Computed values

α-quartz SiO2(0001) with 9.7 geminal silanols per nm², C atom (in C12H31N4W; bonded to 3 H and C; one of 6 alike) of reacted W(NtBu)2(NMe2)2 (turned into C12H31N4W (with H from the slab, on O)), coverage 0.70 per nm² / HSE06 ΔSCF on r²SCAN+rVV10 geometries (remark: its lab check passed, but had no case like this; other products may be lower) / core-level C 1s binding energy (from the vacuum level of the adsorbate-free surface, calibrated to one measured line) 290.07 eV